Calculated properties

[r2SCAN+rVV10] H4 I1 Na1 (space group Immm, No. 71): V_zz at the Na nucleus = 1.00 ×10²¹ V/m², η of the EFG at Na = 0.01, magnitude of C_Q(Na) = 2.51 MHz, highest NQR transition frequency for Na = 1.26 MHz, V_zz at the H nucleus = 3.18 ×10²¹ V/m², η of the EFG at H = 0.03
[DFT-r2SCAN] Al3 Cu2 Hf1 Ni1 Y2 (space group Amm2, No. 38): V_zz at the Y nucleus = -3.09 ×10²¹ V/m², η of the EFG at Y = 0.80, V_zz at the Hf nucleus = -6.29 ×10²¹ V/m², η of the EFG at Hf = 0.39, magnitude of C_Q(Hf) = 512 MHz, highest NQR transition frequency for Hf = 108 MHz
[DFT-r2SCAN] Al1 Cu1 (space group I4_1/amd, No. 141): V_zz at the Cu nucleus = -0.62 ×10²¹ V/m², η of the EFG at Cu = 0.00, magnitude of C_Q(Cu) = 3.29 MHz, highest NQR transition frequency for Cu = 1.65 MHz, V_zz at the Al nucleus = 0.07 ×10²¹ V/m², η of the EFG at Al = 0.00
[r2SCAN+U+rVV10] Cs2LiNiCl6 (space group P-3m1): V_zz at the Cl nucleus = 16.8 ×10²¹ V/m², η of the EFG at Cl = 0.13, magnitude of C_Q(Cl) = 33.2 MHz, highest NQR transition frequency for Cl = 16.7 MHz